arsenopyrite-type RuSbTe (P2_1/c) was studied in r²SCAN+rVV10, where its formation energy equals -0.37 eV/atom. Within r2SCAN, the (10-11) surface of α-Ti (P63/mmc) (remark: on (10−11)) is found to have a barrier to splitting adsorbed H2O in r2SCAN of 0.14 eV, an energy of H2O's fragments side by side in r2SCAN of -3.43 eV and a transition-state energy for splitting H2O in r2SCAN of -0.873 eV. Within r2SCAN, Mg2TeO5 (Cmcm) is found to have a formation energy of -2.11 eV/atom. Within r2SCAN, PbHgO2 (R-3m) is found to have a density-of-states mass of the electrons of 1.43 mₑ, a density-of-states mass of the holes of 6.32 mₑ, a mean hole mass in r2SCAN of 1.29 mₑ, an electrons' least distance to the next band, among the states near their edge of 1.40 eV, an electron mass in the lightest direction of 0.42 mₑ and an electron mass in the heaviest direction of 0.44 mₑ. TiGeSi (C2/c) (anion: Ge) was studied in r2SCAN, where its energy of hydrolysis to GeH4 equals -1.40 eV per H₂O. BaCu5P3 (Cmcm) was studied in r2SCAN, where its density equals 6.47 g/cm³, its energy above competing phases equals 17 meV/atom, its cohesive energy equals 3.95 eV/atom and its states at Fermi level equals 0.36 per eV per atom. Ag2CdSnSe3S (Pc) was studied in r²SCAN+rVV10, where its shear modulus equals 12 GPa and its Young's modulus equals 33 GPa. Within RPBE, the (112) surface plane of Pd5InAs (P4/mmm) is found to have an adsorption energy of H by RPBE of -0.46 eV, an adsorption energy of O by RPBE of 1.50 eV and an adsorption energy of H less that of O by RPBE of -1.95 eV. The (001) surface plane of Ca2In2O5 (Pnma) was studied in r2SCAN (remark: with the H2O split), where its adsorption energy of H2O on a metal or metalloid ion equals -2.20 eV and its adsorption energy of CO on a metal or metalloid ion less that of H2O equals 1.84 eV. Within DD-RSH-CAM with spin-orbit coupling, HfO2 (Pca21) is found to have a computed excess of the least direct gap over the band gap by DD-RSH-CAM of 0.30 eV. Within HSE06, CsAuSnSe3 (C2/m) is found to have a computed band gap of 1.86 eV. Ba2CdTe3 (Pnma) was studied in r²SCAN+rVV10, where its density equals 5.70 g/cm³, its energy above competing phases equals -7 meV/atom and its cohesive energy equals 3.80 eV/atom. YBO3 (Cmcm) was studied in HSE06, where its computed band gap equals 7.11 eV. Bi3SbTe6 (Cm) was studied in r²SCAN+D4, where its bulk modulus equals 27 GPa. Within r2SCAN, the (001) surface plane of Mg2RhAg (P4/mmm) is found to have a surface energy of 0.93 J/m2. Within r2SCAN, the (100) surface plane of Pd4Au3Zn (I4/mmm) (remark: on (100), with the saddle 0.53 eV below the gas) is found to have a barrier to splitting gaseous H2S in r2SCAN of 0.00 eV. Hf6PtSn2 (P-62m) was studied in r2SCAN, where its shear modulus equals 63 GPa and its Young's modulus equals 163 GPa. Within r²SCAN+rVV10, Mg23Zn8WTe32 (P-42m) is found to have a largest atomic moment of 2.36 μB, a magnetisation of 0.00 T and a lead of parallel spins over the best other order of -1 meV per magnetic atom. FeIr7 (Fm-3m) was studied in r2SCAN, where its mean energy of a set of vacancies equals 1.75 eV. Within r2SCAN, Ag3NSeO3 (R3c) is found to have an electronic permittivity by r2SCAN of 5.13. Ti5ZnSb2 (I4/mcm) was studied in r2SCAN, where its shear modulus equals 71 GPa and its Young's modulus equals 180 GPa. Within r²SCAN+rVV10, Mn2CoB2 (Cmmm) is found to have an elongation of the equilibrium shape of 1.04, a flatness of the equilibrium shape of 1.07, a share of the equilibrium shape on its main form of face of 33 %, a mean surface energy of the equilibrium shape of 3.023 J/m², a formation energy of a 5 nm particle of -0.174 eV per atom and a sphericity of the equilibrium shape of 0.95. Sc2Se2S (C2/m) was studied in r2SCAN, where its density equals 4.01 g/cm³, its energy above competing phases equals 8 meV/atom and its cohesive energy equals 5.25 eV/atom. A boron interstitial in Hf4Co2Cd5 (P2/m) was studied in r2SCAN, where its binding energy of one added B atom equals -0.54 eV, its volume that one added B atom takes up equals 7.6 Å³ and its change of the cell's net moment with one B atom added equals 1.9 μB.